Calculated properties

At the r²SCAN+rVV10 level, SO2 on trimethylsilylated α-cristobalite SiO2(101) (2.4 OSiMe3 and 2.4 OH per nm²) (coverage 0.61 per nm², reacted: CH3SO2 (with CH3 from the surface, on Si)) (remark: not checked against measurements; one of several forms of this termination; other products may be lower) shows an adsorption energy with surface reaction, referenced to the gas-phase molecule (exothermic negative) of -1.30 eV.
According to HSE06-D3//r²SCAN+rVV10, SiH3Cl precursor or reactant on an unpassivated α-Al2O3(0001) surface (coverage 0.73 per nm², reacted: split into SiH3 (on O) and Cl (on Al), 1 Si-Cl bond opened) (remark: not checked against measurements; other products may be lower) has an adsorption energy with surface reaction, referenced to the gas-phase molecule (exothermic negative) of -2.17 eV.
According to HSE06-D3//r²SCAN+rVV10, ZrCp(NMe2)3 adsorbed on bare AlN(10-10) (coverage 0.59 per nm², reacted: split into ZrC9H17N2 (on Al and N) and C2H6N (on Al), 1 Zr-N bond opened) (remark: not checked against measurements; other products may be lower) has an adsorption energy with surface reaction, referenced to the gas-phase molecule (exothermic negative) of -5.84 eV.
At the HSE06-D3//r²SCAN+rVV10 level, atomic N adsorbed on hydroxylated anatase TiO2(001), with 4.7 terminal OH per nm² (coverage 0.78 per nm², reacted: NH (with H from the surface, on O and Ti)) (remark: not checked against measurements; the real surface's reconstruction is left out; other products may be lower) shows an adsorption energy with surface reaction, referenced to the gas-phase molecule (exothermic negative) of -2.01 eV.
At the RPBE-D3//r²SCAN+rVV10 level, adsorption structure of HF on bare, non-hydroxylated m-ZrO2(-111) (coverage 0.75 per nm², reacted: split into F (on Zr) and H (on O), 1 F-H bond opened) (remark: not checked against measurements; other products may be lower) shows an adsorption energy with surface reaction, referenced to the gas-phase molecule (exothermic negative) of -1.61 eV.
According to rev-vdW-DF2//r²SCAN+rVV10, MoOCl4 adsorbed on H-terminated Si(100)-(2×1) with one H per dimer atom (coverage 0.85 per nm², reacted: split into MoCl4 (on H) and O (on Si), 1 Mo-O bond opened) (remark: not checked against measurements; other products may be lower) has an adsorption energy with surface reaction, referenced to the gas-phase molecule (exothermic negative) of -1.64 eV.
According to vdW-DF2, N2O on the clean Ta-terminated (0001) surface of θ-TaN (coverage 1.12 per nm², reacted: split into N2 (on Ta) and O (on Ta), 1 N-O bond opened) (remark: the same calculation in r2SCAN+rVV10 missed its lab check; the surface is metastable, as it has a lower form; other products may be lower) has an adsorption energy with surface reaction, referenced to the gas-phase molecule (exothermic negative) of -7.86 eV.
At the RPBE level, Br2 on clean W(110) (coverage 0.88 per nm², reacted: split into 2 × Br (on W), 1 Br-Br bond opened) (remark: the same calculation in r2SCAN+rVV10 missed its lab check) shows an adsorption energy with surface reaction, referenced to the gas-phase molecule (exothermic negative) of -4.46 eV.
According to HSE06-D3//r²SCAN+rVV10, F2/fluorinated m-HfO2(-111) (18.3 F nm⁻²) (coverage 0.76 per nm², reacted: split into 2 × F (on Hf), 1 F-F bond opened) (remark: not checked against measurements; the surface is metastable, as it has a lower form; other products may be lower) has an adsorption energy with surface reaction, referenced to the gas-phase molecule (exothermic negative) of -3.10 eV.
At the HSE06-D3//r²SCAN+rVV10 level, acetic acid adsorbed on hydroxylated bixbyite In2O3(111), with 3.4 bridging OH per nm² (coverage 0.56 per nm², reacted: split into C2H3O2 (on In) and H (on O), 1 O-H bond opened) (remark: not checked against measurements; other products may be lower) shows an adsorption energy with surface reaction, referenced to the gas-phase molecule (exothermic negative) of -1.87 eV.
At the rev-vdW-DF2//r²SCAN+rVV10 level, SiMe3Cl adsorbed on fluorinated wurtzite ZnO(10-10), with 11.9 F per nm² (coverage 0.75 per nm², reacted: split into SiC3H9 (on F) and Cl (on Zn), 1 Si-Cl bond opened) (remark: not checked against measurements; the surface is metastable, as it has a lower form; other products may be lower) shows an adsorption energy with surface reaction, referenced to the gas-phase molecule (exothermic negative) of -1.26 eV.
According to vdW-DF2, GaEt3 adsorbed on bare TiN(111), ending in Ti (coverage 1.08 per nm², reacted: split into GaC2H5 (on Ti), 2 × C2H2 (on Ti) and 6 × H (on Ti), 2 Ga-C and 6 C-H bonds opened) (remark: the same calculation in r2SCAN+rVV10 missed its lab check; other products may be lower) has an adsorption energy with surface reaction, referenced to the gas-phase molecule (exothermic negative) of -9.49 eV.
At the r²SCAN+rVV10 level, trisilylamine adsorbed on bare C54-TiSi2(001) (coverage 0.64 per nm², reacted: split into Si3NH8 (on Si and Ti) and H (on Si and Ti), 1 Si-H bond opened) (remark: not checked against measurements; the thin slab distorts; the surface is metastable, as it has a lower form; other products may be lower) shows an adsorption energy with surface reaction, referenced to the gas-phase molecule (exothermic negative) of -2.13 eV.
At the RPBE-D3//r²SCAN+rVV10 level, SiH2Cl2 on clean Si0.5Ge0.5(100)-p(2×2) with buckled dimers (coverage 0.82 per nm², reacted: split into SiH2Cl (on Ge) and Cl (on Si), 1 Si-Cl bond opened) (remark: the same calculation in r2SCAN+rVV10 missed its lab check; one random arrangement of the alloy; other products may be lower) shows an adsorption energy with surface reaction, referenced to the gas-phase molecule (exothermic negative) of -1.67 eV.
According to HSE06-D3//r²SCAN+rVV10, SiF2 adsorbed on β-Si3N4(0001) with 6.0 NH2 and 6.0 NH per nm² (coverage 0.67 per nm², reacted: SiNH2F2 (with NH2 from the surface, on Si)) (remark: not checked against measurements; other products may be lower) has an adsorption energy with surface reaction, referenced to the gas-phase molecule (exothermic negative) of -1.95 eV.
At the r²SCAN+rVV10 level, HF adsorbed on bare hexagonal La2O3(0001) (coverage 0.83 per nm², reacted: split into F (on La) and H (on O), 1 F-H bond opened) (remark: not checked against measurements) shows an adsorption energy with surface reaction, referenced to the gas-phase molecule (exothermic negative) of -1.63 eV.
At the r²SCAN+rVV10 level, SiMeCl3 adsorbed on bare Cu(111) (coverage 1.14 per nm², reacted: split into SiCH3Cl2 (on Cu) and Cl (on Cu), 1 Si-Cl bond opened) (remark: this method missed its lab check; other products may be lower) shows an adsorption energy with surface reaction, referenced to the gas-phase molecule (exothermic negative) of -1.31 eV.
According to HSE06-D3//r²SCAN+rVV10, ClF3 adsorbed on Ge(100)-(2×1), with one Cl on each dimer atom (coverage 0.78 per nm², reacted: split into Cl (on Ge) and 3 × F (on Ge), 3 Cl-F bonds opened) (remark: not checked against measurements; other products may be lower) has an adsorption energy with surface reaction, referenced to the gas-phase molecule (exothermic negative) of -7.40 eV.
According to r²SCAN+rVV10, WCl6 adsorbed on Ir(111), with a quarter layer of O in fcc hollows (2×2) (coverage 0.98 per nm², reacted: split into WCl5 (on Ir and O) and Cl (on Ir), 1 W-Cl bond opened) (remark: not checked against measurements; other products may be lower) has an adsorption energy with surface reaction, referenced to the gas-phase molecule (exothermic negative) of -3.83 eV.
At the r²SCAN+rVV10 level, Si2Cl6 adsorbed on hydroxylated rutile SnO2(110), with 4.7 terminal OH and 4.7 bridging OH per nm² (coverage 0.78 per nm², reacted: split into SiOCl3 (with O from the surface, unbound), SiCl2 (on O) and Cl (on Sn), 1 Si-Si and 1 Si-Cl bonds opened) (remark: not checked against measurements; electrons probably enter the slab's conduction band, so it's sensitive to the cell and method; depends on the slab's thickness; other products may be lower) shows an adsorption energy with surface reaction, referenced to the gas-phase molecule (exothermic negative) of -3.31 eV.
According to ωB97M-V//r²SCAN+rVV10, CO2 on amorphous InGaZnO4 with 6.9 OH/nm² (coverage 0.86 per nm², reacted: CHO3 (with OH from the surface, on In and Zn)) (remark: not checked against measurements; one small patch, and a learned potential made the glass; the surface is metastable, as it has a lower form; other products may be lower) has an adsorption energy with surface reaction, referenced to the gas-phase molecule (exothermic negative) of -1.03 eV.
At the ωB97M-V//r²SCAN+rVV10 level, SiH2Cl2 adsorbed on hydroxylated β-Ga2O3(010), with 5.8 terminal OH and 5.8 bridging OH per nm² (coverage 0.73 per nm², reacted: split into SiH2Cl (on O) and Cl (on Ga), 1 Si-Cl bond opened) (remark: not checked against measurements; other products may be lower) shows an adsorption energy with surface reaction, referenced to the gas-phase molecule (exothermic negative) of -1.77 eV.
According to rev-vdW-DF2, F2 adsorbed on Mo(110), with half a layer of O in threefold hollows (2×1) (coverage 0.89 per nm², reacted: split into 2 × F (on Mo), 1 F-F bond opened) (remark: not checked against measurements) has an adsorption energy with surface reaction, referenced to the gas-phase molecule (exothermic negative) of -7.61 eV.